Simulation summary

| crystal | symmetry | functional | result |
|---|---|---|---|
| rhombohedral La3Y3ScSe8 | R-3m, no. 166 | r2SCAN+rVV10 | DOS at the Fermi level 0.45 per eV per atom |
| orthorhombic HfZrP2S2 | Imm2, no. 44 | DFT-r2SCAN | abs. cross section per particle volume (small sphere in water, 400–700 nm) 5.2 μm²/μm³; abs. cross section per particle volume (small sphere in water, 700–1350 nm) 5.8 μm²/μm³ |
| monoclinic Li2Np3PuS6 | C2/m, no. 12 | DFT-r2SCAN | unsigned on-site spin magnetic moment (Np, w/ SOC) 3.56 μB; unsigned on-site spin magnetic moment (Pu, w/ SOC) 4.79 μB; net spin moment μS from a spin-orbit calculation 17.88 μB per formula unit |
| orthorhombic SrCrPa2O8 | Cmmm, no. 65 | DFT-r2SCAN | n-type DOS effective mass 8.3 m_0; conduction-band effective DOS at 300 K 6e+20 cm^-3; gap to the next-higher conduction band in the same spin channel 1.31 eV; mh 8.9 m_0; hole density-of-states effective mass 10 m_0; NV (300 K) 7.9e+20 cm^-3 |
| hexagonal PuO(CO3) | P6_3/mmc, no. 194 | DFT-r2SCAN | splitting between the top valence band and the next same-spin band 0.00 eV |
| monoclinic CsYGeSe3 | P2_1/m, no. 11 | r2SCAN+rVV10 | n-type DOS effective mass 1.4 m_0; conduction-band effective DOS at 300 K 4e+19 cm^-3; E_CB2 − E_CB1 0.85 eV; mh 0.92 m_0; hole density-of-states effective mass 2.5 m_0; NV (300 K) 9.9e+19 cm^-3 |
| monoclinic NH4V(NH3)O(PO4) | P2_1, no. 4 | r2SCAN+U+rVV10 | K/G 2.15; longitudinal acoustic velocity 5.61 km s⁻¹; transverse speed of sound 3.00 km s⁻¹; average sound velocity 3.35 km s⁻¹; Debye temperature TD 489 K; minimum phonon thermal conductivity 1.5 W m-1 K-1 |
| TiMoB3 | Cmcm | DFT-r2SCAN | spectral width of the hyperbolic regime 0.00 eV; absorptive part ε2 of the interband dielectric function averaged from 800 to 2500 nm 43 |
| tetragonal MoPt6Al | P4/mmm, no. 123 | DFT-r2SCAN | ε1 at 633 nm 9.1; Im(ε) at 633 nm 38 |
| trigonal CuAmSe2 | P3m1, no. 156 | DFT-r2SCAN | formation energy from the elements -1.18 eV/atom |
| tetragonal NiRh4Ir4 | I4/mmm, no. 139 | DFT-r2SCAN | distance between the nearest nickel and rhodium atoms 2.66 Å; distance between the nearest rhodium and iridium atoms 2.67 Å |
| orthorhombic Cs2RbAlAs2 | Ibam, no. 72 | r2SCAN+rVV10 | energy offset between the first and second valence bands 0.33 eV |